Computed values

| formula | symmetry | system | theory | remark | result |
|---|---|---|---|---|---|
| OsAl | Pm-3m | yttrium incorporated on the aluminum sublattice (Y_Al) | optB86b-vdW on r2SCAN geometries | not checked against measurements | heat of solution of yttrium (references: bulk Y and bulk Al) 1.80 eV |
| ZrSi2 | Cmcm | Ru on Si's site, the lowest of the inequivalent sites | optB86b-vdW on r2SCAN geometries | not checked against measurements | heat of solution of ruthenium (references: bulk Ru and bulk Si) 0.77 eV |
| Ru atom dissolved interstitially in amorphous La2O3 | - | charge q = +2, EF − E_VBM = Eg/2, mean of the per-cell minimum-energy sites | PBEsol on r2SCAN geometries | not checked against measurements; a learned potential made the glass; the glass settled further in some cells; this method may prefer other sites | solution energy with bulk ruthenium as the reference state 1.40 eV |
| divanadium nitride | P-31m | rhenium interstitial defect (Re_i) | optB86b-vdW on r2SCAN geometries | not checked against measurements | E_sol(Re) vs. bulk Re 5.89 eV |
| Pd atom dissolved interstitially in amorphous Pd80Si20 | - | initial guess: largest voids, structure relaxed, mean across sites | r2SCAN | not checked against measurements; a learned potential made the glass | solution energy with bulk palladium as the reference state 0.45 eV |
| ScAl | Pm-3m | iron incorporated on the scandium sublattice (Fe_Sc), element-rich limits at μi = μi(pure element) or where a vacancy formation energy reaches zero, other compounds neglected | RPBE on r2SCAN geometries | not checked against measurements; may not be converged with the cell's size | heat of solution of bulk iron at the Sc-rich limit 1.19 eV; heat of solution of bulk iron at the Al-rich limit 0.32 eV |
| Y2Si2O7 in non-crystalline form | - | one H2 molecule, lowest-energy interstitial site of one cell, centre 2.52 Å from the nearest pristine host atom, shortest contact with the host H···O 2.38 Å | r2SCAN on r2SCAN+rVV10 geometries | not checked against measurements; a learned potential made the glass | energy of solution from the gas phase (negative if energetically favourable) 0.03 eV |
| palladium silicide | P-62m | iridium incorporated on the silicon sublattice (Ir_Si), lowest of the nonequivalent sites, elemental-reference or zero-vacancy-energy bounds for the rich limits, equilibrium with other compounds disregarded | optB86b-vdW on r2SCAN geometries | not checked against measurements | heat of solution of bulk iridium at the Pd-rich limit 1.18 eV; heat of solution of bulk iridium at the Si-rich limit 3.20 eV |
| Ir atom dissolved interstitially in amorphous ZrSiO4 | - | charge 0 e, most stable site in each amorphous cell, cell-averaged | PBEsol on r2SCAN geometries | not checked against measurements; a learned potential made the glass | solution energy with bulk iridium as the reference state 3.71 eV; solution energy referenced to the isolated Ir atom -4.66 eV |
| an extra Nb atom in hydrogenated amorphous silicon nitride (SiN:H) with 20% H | - | charge +1, Fermi level at mid-gap, mean over cells' lowest sites | DD-PBE0 on r2SCAN geometries | not checked against measurements; the glass is a bond-switching model | solution energy referenced to the isolated Nb atom -4.94 eV |
| purple plague | Fm-3m | tungsten incorporated on the gold sublattice (W_Au) | r2SCAN | not checked against measurements | heat of solution of tungsten (references: bulk W and bulk Au) 3.80 eV |
| Co atom dissolved interstitially in amorphous GeS2 | - | charge q = -1, EF − E_VBM = Eg/2, mean of the per-cell minimum-energy sites | HSE06 on r2SCAN geometries | not checked against measurements; a learned potential made the glass; the guest binds to a flaw of the glass in some cells | solution energy referenced to the isolated Co atom -3.77 eV |
| molybdenum phosphide | P-6m2 | gold incorporated on the phosphorus sublattice (Au_P) | PBEsol on r2SCAN geometries | not checked against measurements | heat of solution of gold (references: bulk Au and bulk P) 3.57 eV |
| titanium disilicide | Cmcm | niobium incorporated on the silicon sublattice (Nb_Si), most favorable crystallographically distinct site | optB86b-vdW on r2SCAN geometries | not checked against measurements | heat of solution of niobium (references: bulk Nb and bulk Si) 1.03 eV |
| rhodium silicide | Pnma | iridium incorporated on the rhodium sublattice (Ir_Rh), element-rich limits at μi = μi(pure element) or where a vacancy formation energy reaches zero, other compounds neglected | RPBE on r2SCAN geometries | not checked against measurements | heat of solution of bulk iridium at the Rh-rich limit 0.20 eV; heat of solution of bulk iridium at the Si-rich limit -1.38 eV |
| trimolybdenum silicide | Pm-3n | niobium incorporated on the molybdenum sublattice (Nb_Mo) | optB86b-vdW on r2SCAN geometries | not checked against measurements | heat of solution of niobium (references: bulk Nb and bulk Mo) -0.35 eV |
| Ni2Al3 | P-3m1 | ruthenium incorporated on the aluminum sublattice (Ru_Al), lowest of the nonequivalent sites, elemental-reference or zero-vacancy-energy bounds for the rich limits, equilibrium with other compounds disregarded | optB86b-vdW on r2SCAN geometries | not checked against measurements | heat of solution of bulk ruthenium at the Ni-rich limit 1.01 eV; heat of solution of bulk ruthenium at the Al-rich limit 2.04 eV |
| zirconium diboride | P6/mmm | rhenium interstitial defect (Re_i) | PBEsol on r2SCAN geometries | not checked against measurements; may not be converged with the cell's size; it pushes an atom of B off its site | E_sol(Re) vs. bulk Re 11.17 eV |
| Co atom dissolved interstitially in amorphous La2Hf2O7 | - | charge q = -1, EF − E_VBM = Eg/2, mean of the per-cell minimum-energy sites | r2SCAN+rVV10 on r2SCAN geometries | not checked against measurements; a learned potential made the glass | solution energy with bulk cobalt as the reference state 3.48 eV; solution energy referenced to the isolated Co atom -1.42 eV |
| WC | P-6m2 | Ir on C's site, rich limits set by the pure elements or spontaneous vacancies, ignoring other compounds | r2SCAN | not checked against measurements | heat of solution of bulk iridium at the W-rich limit 7.63 eV; heat of solution of bulk iridium at the C-rich limit 8.09 eV |
| tantalum disilicide | P6222 | B bound to the Si vacancy, B coordinated by 7 Si and 5 Ta, vacancy formation energy included, B referenced to α-rhombohedral boron and removed Si to elemental Si | RPBE on rescaled r2SCAN geometries | not checked against measurements | energy of solution ΔE_sol (ZPE not included) 1.38 eV |
| an extra Sb atom in amorphous SiBCN with 8% H | - | charge -1, Fermi level at mid-gap, mean over cells' lowest sites | PBEsol on r2SCAN geometries | not checked against measurements; the glass is a bond-switching model; the guest binds to a flaw of the glass in some cells; the glass settled further in some cells; charge or spin leaves the guest in some cells; an electronic state is unsure | solution energy with bulk antimony as the reference state 1.92 eV; solution energy referenced to the isolated Sb atom -1.18 eV |
| excess Rh atom in borophosphosilicate glass with B/Si = 3/14 and P/Si = 2/14 | - | charge q = +2, EF − E_VBM = Eg/2, mean of the per-cell minimum-energy sites | HSE06 on r2SCAN geometries | not checked against measurements; the glass is a bond-switching model | solution energy referenced to the isolated Rh atom -0.14 eV |
| one Au atom dissolved in the fluorosilicate dielectric (SiOF) with 7% F | - | charge q = +3, EF − E_VBM = Eg/2, mean of the per-cell minimum-energy sites | r2SCAN+rVV10 on r2SCAN geometries | not checked against measurements; the glass is a bond-switching model; charge or spin leaves the guest in some cells; an electronic state is unsure | solution energy with bulk gold as the reference state 12.07 eV; solution energy referenced to the isolated Au atom 8.25 eV |